* Mg$_2$Tl [P31m, trigonal], neutral vacancy on the thallium sublattice (V$_{\mathrm{Tl}}$) (site 1 of 2), in the magnesium-rich limit, using a cell of 54 atoms: PET-MAD-S 1.6 (machine-learned potential) formation energy E$_f$ 0.5 eV
* NaLiBa2H6 [P4/mmm], neutral Na vacancy, 40-atom cell, from the pure elements: GGA-PBEsol formation energy E$_f$ 2.6 eV
* InB3P2As2 [Amm2], neutral P-on-As antisite, 72-atom cell, from the pure elements: HSE06 hybrid DFT (remark: doubtful: it includes the strain energy of another functional's geometry) formation energy E$_f$ -0.4 eV
* CdSnAs2 [P-4m2], neutral Cd vacancy, 32-atom cell, from the pure elements: r2SCAN+D3(BJ) (remark: doubtful) formation energy E$_f$ 2.0 eV
* Zr$_7$CrN$_8$ [R-3m, rhombohedral], neutral vacancy on the zirconium sublattice (V$_{\mathrm{Zr}}$) (site 1 of 4), 48-atom host supercell, chemical potentials taken from the elemental phases: r2SCAN meta-GGA formation energy E$_f$ 2.8 eV
* NbNiCuAl [F-43m, cubic], neutral aluminum-on-niobium antisite (Al$_{\mathrm{Nb}}$), 32-atom host supercell, chemical potentials taken from the elemental phases: r2SCAN-L (remark: doubtful: it includes the strain energy of another functional's geometry) formation energy E$_f$ -0.8 eV
* Nb$_2$PtNi [I4/mmm, tetragonal], neutral vacancy on the niobium sublattice (V$_{\mathrm{Nb}}$), 36-atom host supercell, chemical potentials taken from the elemental phases: r2SCAN+rVV10 formation energy E$_f$ 2.3 eV
* Hf$_3$Zr$_2$C$_2$N$_3$ [I4mm, tetragonal], neutral vacancy on the nitrogen sublattice (V$_{\mathrm{N}}$) (site 3 of 3), 50-atom host supercell, chemical potentials taken from the elemental phases: r2SCAN meta-GGA formation energy E$_f$ 3.7 eV
* Ti$_2$SiAs$_3$ [P-4m2, tetragonal], neutral vacancy on the arsenic sublattice (V$_{\mathrm{As}}$) (8-fold site), 48-atom host supercell, chemical potentials taken from the elemental phases: OFR2 (remark: doubtful: it includes the strain energy of another functional's geometry) formation energy E$_f$ 1.5 eV
* GeSiC3 [Cm], neutral Ge vacancy (site 2 of 2), 50-atom cell, from the pure elements: PET-MAD-S 1.6 (machine-learned potential) formation energy E$_f$ -0.8 eV
* Ni$_2$AuZn [P4/mmm, tetragonal], neutral gold-on-zinc antisite (Au$_{\mathrm{Zn}}$), 32-atom host supercell, chemical potentials taken from the elemental phases: DFT-LDA (remark: doubtful: it includes the strain energy of another functional's geometry) formation energy E$_f$ 1.0 eV
* Au2Ag7InSn2 [P3m1], neutral N interstitial, 48-atom cell, from the pure elements: SevenNet-l3i5 (machine-learned potential) formation energy E$_f$ 1.9 eV